Simulation summary

## PtAuAl₄ (space group P4/mmm)
r2SCAN, from the optical spectrum results
plasma frequency of the conduction electrons: 7.74 eV

## Cs₂Bi₂O₅ (space group P4/mmm)
r2SCAN, from the optical spectrum results
plasma frequency of the conduction electrons: 3.91 eV

## antiperovskite SrPt₃P
r2SCAN+rVV10, from the optical spectrum results
plasma frequency of the conduction electrons: 3.69 eV

## LuPt₂Al₂ (space group I4/mmm)
r2SCAN, from the optical spectrum results
plasma frequency of the conduction electrons: 6.42 eV

## KPt4Ga4 (space group I422)
r2SCAN, from the optical spectrum results
plasma frequency of the conduction electrons: 5.30 eV

## SrCaPt (space group F4̄3m), wavelength: 633, thickness: 10
PBEsol, from the optical spectrum results
plasma frequency of the conduction electrons: 2.05 eV

## ScCBr (space group C2/m)
r2SCAN+rVV10, from the optical spectrum results
plasma frequency of the conduction electrons: 3.73 eV

## PtAu₂Al₆ (space group Immm)
r2SCAN, from the optical spectrum results
plasma frequency of the conduction electrons: 7.60 eV